Simulation summary

- BaNiO3 [P63mc], point defect Cd(Ni), sublattice concentration 1/6: PBEsol ΔE_sub 3.02 eV
- Na2PtTe2 [Cmc21], I substituting for Te (5-fold site), 1 in 12: HSE06 calculated largest energy gap near the Fermi level 1.229 eV, calculated HOMO-LUMO energy gap ΔE_HL 0.000 eV
- ZnTe [Pmmn], (010) surface, 13.2 Å film: MACE-MPA-0+D3(BJ) (machine-learned potential) specific surface energy 0.23 J m-2; vs measured: ZnTe (F-43m): surface energy = 0.56 J/m² ((110) face, fracture energy, fracture experiments)
- Ti4Fe2As3 [Amm2], (010) surface, 11.1 Å film: PBEsol vacuum work function 4.00 eV
- Pd2NiIn3 [P4/mmm]: r2SCAN lattice parameter a 3.199 Å, lattice parameter c 9.770 Å, mass density 10.23 g/cm^3, avg. NN distance r_NN 2.771 Å, average bond length from Ni to its 14 closest atoms 2.926 Å
- (100)-oriented Pt5Cu4 surface [I4/mmm], thickness t = 12.1 Å: HSE06 (remark: doubtful: it includes the strain energy of another functional's geometry) specific surface energy 1.66 J m-2
- GaAs [P42/mnm]: r2SCAN lattice parameter a 6.923 Å, lattice parameter c 4.008 Å
- Ti5Pt3 [Cmmm], point defect Co(Pt) (next to 4 Pt and 8 Ti), sublattice concentration 1/12: MACE-MPA-0 (machine-learned potential) ΔE_sub 1.27 eV
- TiNi2Si6 [P-3m1]: HSE06 N(E) within ~0.4 eV of E_F 0.283 states/eV per atom
- Al4AsPSb2 [P2/m]: r2SCAN mass density 4.712 g/cm^3, avg. NN distance r_NN 2.646 Å, average bond length from As to its 6 closest atoms 2.612 Å, average bond length from P to its 6 closest atoms 2.563 Å
- SnC7 [P-43m]: LDA direction-averaged hole mass m_h (harmonic mean) 0.372 m_e
- YScInN3 [P4/nmm]: HSE06 calculated minimum vertical band gap 1.653 eV, direction-averaged hole mass m_h (harmonic mean) 0.396 m_e
- TaNb4Cu4Si4 [I4/m], neutral point defect V(Nb), 26 atoms per supercell, pure elements as reference: mBEEF (remark: doubtful: it includes the strain energy of another functional's geometry) formation enthalpy 3.72 eV
- Zr2Ti3C5 [R-3m], neutral point defect V(C) (site 3 of 3), 40-site supercell: r2SCAN average outward displacement of the defect's nearest neighbors 0.099 Å, max. displacement of host atoms 0.099 Å
- Ta3MoN4 [P2/m], As substituting for N (next to 1 Mo and 5 Ta), 1 in 16: PBEsol ΔE_sub 4.90 eV
- ZrTiPt2Si2 [R3m], (11-20) surface, 8.4 Å film: HSE06 (remark: doubtful: it includes the strain energy of another functional's geometry) specific surface energy 2.24 J m-2
- In8Te2Se3S3, point defect As(Se) (site 3 of 3) in a sheet, sublattice concentration 1/6: r2SCAN (remark: doubtful) vacuum work function 5.73 eV
- Ba2GaAl4Si3 [P-4m2], neutral point defect V(Ba), 30-site supercell: r2SCAN average outward displacement of the defect's nearest neighbors -0.057 Å, max. displacement of host atoms 0.137 Å
- CaGa4O7 [C2/c], point defect Hg(Ga) (site 2 of 2), sublattice concentration 1/8: PBEsol+D3(BJ) cell spin magnetic moment 0.999 μB, largest atomic spin magnetic moment 0.369 μB
- Mg3Y3Cu2Ga [P-62m], point defect Zn(Mg), sublattice concentration 1/9: PBEsol N(E) within ~0.4 eV of E_F 0.675 states/eV per atom
- La3Pd2CuIn3 [P31m], neutral Pd-on-In antisite, 27-atom cell, from the pure elements: PBEsol formation enthalpy 0.20 eV
- HfScNbB6 [P-6m2]: r2SCAN V/N 9.6 Å³/atom
- CaIn3 [P63/mmc], point defect Hf(Ca), sublattice concentration 1/6: HSE12s N(E) within ~0.4 eV of E_F 0.425 states/eV per atom
- AgCuS6 [P-1], neutral point defect Ag(Cu), 32-site supercell: r²SCAN+D3(BJ) N(E) within ~0.4 eV of E_F 0.283 states/eV per atom
- (100)-oriented NiSeO3 surface [Pnma], thickness t = 11.7 Å: r²SCAN+rVV10 (remark: not the ground state) total magnetic moment per atom 0.40 Bohr magnetons per atom
- (001)-oriented AgBS2 surface [P21], thickness t = 14.2 Å: HSE06 calculated minimum vertical band gap 2.208 eV
- HfTaGe [P4/nmm]: r²SCAN+SOC ΔH_f -0.62 eV/atom
- (101)-oriented Rh5Pd surface [P4/mmm], thickness t = 10.4 Å: r2SCAN calculated band gap 0.00 eV
- Zr3S4Te2 [P3m1]: r²SCAN+D3(BJ) N(E) within ~0.4 eV of E_F 0.242 states/eV per atom
- Pd5HgAs [P4/mmm], neutral Hg interstitial, 28-atom cell: r2SCAN N(E) within ~0.4 eV of E_F 0.296 states/eV per atom
- CuAu-type CuInS2, point defect Bi(In), sublattice concentration 1/8: PBEsol0 calculated largest energy gap near the Fermi level 2.206 eV, calculated HOMO-LUMO energy gap ΔE_HL 2.206 eV; vs measured: undoped CuInS2 (chalcopyrite, I-42d): band gap = 1.5 eV (298 K)
- Mg2Zn3STe4 [R3m]: LDA electron band mass 0.12 m_e